Compound & Symmetry & System & Theory & Work function [eV] \\
\hline
PtPdGe2 & Pmn21 & (010) surface, 5.7 Å film & LDA & 5.00 \\